Computed values

At the HSE level, Nb on Hf's site next to S on O's site in monoclinic HfO2 [P21/c] (charge -1, spin 1, on the O site with 3 Hf at a mean 2.08 Å, about C1 symmetry, nucleus: Hf with 6 O at 2.04 to 2.34 Å and 1 S at 2.37 Å, 4.41 Å from the atom with the most spin) (remark: hardly checked against measurements for such a metal; the isotropic part lacks core polarization) shows an isotropic ¹⁷⁷Hf hyperfine coupling a of 9.82 MHz and an axial ¹⁷⁷Hf hyperfine coupling b (A∥ = a + 2b) of 0.63 MHz.